DFT results

Crystal; Case; Theory; Remark; Optical m* for n-type carriers [m_0]; ħω_p [eV]
Zn2SnO4 (P4122) with Sb on 6.25% of the Zn sites (1.5×10²¹ cm⁻³); periodic array of neutral dopants, site beside 4 O, at the undoped r2SCAN lattice, site symmetry 2, no spin-orbit coupling; HSE06 on r2SCAN geometries; this method missed its lab check; 0.505; 2.05